Computed values

underdense amorphous InGaZnO4 of density 5.53 g/cm³, O atom (bonded to 2 In, 1 Ga and 1 Zn; 3.89 Å from the defect) at interstitial H (charge -1; as H on metal; nearest metals In at 1.9 Å, In at 2.0 Å, In at 3.6 Å, In at 3.7 Å and In at 3.7 Å); HSE06 on r2SCAN geometries (remark: such values missed their lab check; a learned potential made the glass; usually not the lowest form at this charge); quadrupole coupling C_Q of ¹⁷O -2.36 MHz